{"compound": "scandium sulfide (Sc2S3)", "space_group": "Fddd", "system": "hafnium substitutional on scandium, 16g position, fractional coordinates 0.12, 0.12, 0.04, growth environment where the defect forms most readily", "method": "r²SCAN with HSE06 band edges", "remark": "further charges may be stable", "formation energy in the +1 charge state with the Fermi level at the valence band maximum [eV]": -1.93, "formation energy in the 0 charge state with the Fermi level at the valence band maximum [eV]": 0.04}
{"compound": "indium chromium fluoride (InCrF6)", "space_group": "R-3", "system": "(11-20) surface, top layer F, then F and F", "method": "r²SCAN+U", "calculated energy gap at the surface [eV]": 2.66}
{"compound": "strontium tungsten oxide (Sr3WO6)", "space_group": "P21/c", "system": "(010) surface, top layer O, then O and SrO, from the bulk band edges", "method": "r2SCAN", "VBM depth below vacuum [eV]": 6.0}
{"compound": "Bi3O2S3", "space_group": "I4/mmm", "system": "F on O's site, in the growth that favours it most", "method": "r²SCAN+rVV10 with HSE06 band edges", "remark": "further charges may be stable", "formation energy in the +1 charge state with the Fermi level at the valence band maximum [eV]": -0.40, "formation energy in the 0 charge state with the Fermi level at the valence band maximum [eV]": 0.44}
{"compound": "NbIr intermetallic", "space_group": "Pmma", "system": "(100) surface, top layer NbIr, then NbIr", "method": "r2SCAN", "azimuthally averaged tensile surface stress [N/m]": 4.8}
{"compound": "strontium magnesium phosphide (SrMg2P2)", "space_group": "P-3m1", "system": "(10-11) surface, top layer Mg, then P", "method": "r2SCAN", "surface energy [J/m²]": 0.6}
{"compound": "Zn0.875Ni0.125WO4", "space_group": "P2/c", "system": "configurationally random alloy", "method": "r²SCAN+U", "average magnitude of the local Ni spin moment (atomic spheres) [Bohr magnetons]": 1.71}
{"compound": "ScCrO3", "space_group": "Pnma", "system": "(100) surface, ending in 2 O over ScO", "method": "r²SCAN+U", "Δz of surface O (positive away from the slab center) [Å]": -0.20}
{"compound": "barium titanium sulfide (Ba3TiS5)", "space_group": "I4/mcm", "system": "niobium substitutional on titanium", "method": "HSE06", "remark": "further charges may be stable", "transition level ε(+1/0) measured from the VBM [eV]": 1.67, "transition level ε(+1/0) measured down from the CBM [eV]": 0.54}
{"compound": "α-VO4Te", "system": "(001) surface, top layer O, then OTe", "method": "r²SCAN+U", "m_loc of the uppermost V sites [Bohr magnetons]": 0.70}
{"compound": "TbFe2Si2", "space_group": "I4/mmm", "system": "(001) surface, ending in half a plane of Tb over Si", "method": "r2SCAN", "WF [eV]": 2.5}
{"compound": "copper tantalum sulfide (CuTa4S8)", "space_group": "P-1", "method": "r²SCAN+rVV10", "layer strain upon isolation from the bulk [%]": 0.0, "bulk interlayer spacing [Å]": 12.50, "closest atomic contact between neighboring layers [Å]": 3.49}